{"formula": "purple plague", "sg": "No. 225", "case": "Pt impurity, rich limits set by the pure elements or spontaneous vacancies, ignoring other compounds", "xc": "optB86b-vdW on r²SCAN geometries", "remark": "the same calculation in r2SCAN missed its lab check; this route is in doubt", "Au-rich equilibrium activation enthalpy of diffusion via V_Al, with its most stable site as the zero of energy [eV]": 3.06, "Al-rich equilibrium activation enthalpy of diffusion via V_Al, with its most stable site as the zero of energy [eV]": 5.70}
{"formula": "Ni₂Al₃", "sg": "No. 164", "case": "Ta impurity, rich limits set by the pure elements or spontaneous vacancies, ignoring other compounds", "xc": "PBEsol on r²SCAN geometries", "remark": "the same calculation in r2SCAN missed its lab check", "Ni-rich equilibrium activation enthalpy of diffusion via V_Al, with its most stable site as the zero of energy [eV]": 2.66, "Al-rich equilibrium activation enthalpy of diffusion via V_Al, with its most stable site as the zero of energy [eV]": 3.69}
{"formula": "copper dialuminide", "sg": "No. 140", "case": "Sb impurity, rich limits set by the pure elements or spontaneous vacancies, ignoring other compounds", "xc": "RPBE on r²SCAN geometries", "remark": "the same calculation in r2SCAN missed its lab check; this route is in doubt", "Cu-rich equilibrium activation enthalpy of diffusion via V_Al, with its most stable site as the zero of energy [eV]": 1.50, "Al-rich equilibrium activation enthalpy of diffusion via V_Al, with its most stable site as the zero of energy [eV]": 1.72}
{"formula": "platinum dialuminide", "sg": "No. 225", "case": "Bi impurity, rich limits set by the pure elements or spontaneous vacancies, ignoring other compounds", "xc": "RPBE on r²SCAN geometries", "remark": "the same calculation in r2SCAN missed its lab check", "Pt-rich equilibrium activation enthalpy of diffusion via V_Al, with its most stable site as the zero of energy [eV]": 1.24, "Al-rich equilibrium activation enthalpy of diffusion via V_Al, with its most stable site as the zero of energy [eV]": 3.84}